At the PBEsol level, MgAuGaSe3 (space group Cm) shows a D(E) averaged from about 0.2 eV below to about 0.2 eV above EF of 0.043 states/eV per atom.